DFT results

Compound & Symmetry & Case & Functional & Remark & Result \\
\hline
bare TiN(100) & - & reaction RuCp2 → C10H9Ru* + H* (by C-H scission, on the surface's metal atoms; RuCp2 = bis(cyclopentadienyl)ruthenium) at a full inhibitor layer of butylphosphonic acid (bound by BuPO3H2 → PC4H10O3* + ½ H2; 5.6 per nm²), less one molecule per cell,, 1.78 nm² cell, gas at 10 Pa & transition-state theory on optB88-vdW//r2SCAN+rVV10 & not checked against measurements; from a constrained structure, not a true saddle; with estimated vibrations & log10 of the rate constant from the adsorbed state in s⁻¹ at 250 °C -38.2 \\
the reaction SiHCl* → SiH* + Cl* on Mo(110) & - & - & rev-vdW-DF2 & the barrier may be far too high, as the path may not begin at the reactant's lowest pose & stretched Si-Cl bond length in the TS geometry (bond breaking) 2.41 angstrom; TS imaginary mode frequency with a frozen slab (absolute value) 78 cm⁻¹; q$_{Bader}$(ads) at the TS -0.67 e; zero-point energy contribution to the forward activation barrier -0.01 eV \\
β-Si$_{3}$N$_{4}$ & No. 176 & Mg$_\text{Si}$, charge 0, spin 1, about Cs symmetry, nucleus: Si with 4 N at 1.65 to 1.77 Å, 3.56 Å from the atom with the most spin, mean of 2 alike & HSE06 hybrid DFT & - & Voronoi atomic spin population ρ 0.001 electrons; site-projected net spin of s character (PAW sphere) -0.001 electrons; PAW-sphere p spin population of the atom -0.001 electrons; d-projected spin magnetization within the atom's PAW sphere 0.001 electrons \\
reaction Rh(CH3CH(CH2)CH3)(CO)2* → Rh(CH3C(CH2)CH3)(CO)2* + H* on Al/Rh-terminated RhAl(110) & - & - & RPBE//rev-vdW-DF2 & the barrier may be too low, as DFT didn't follow the whole path & reaction barrier measured from the adsorbed reactant 0.30 eV \\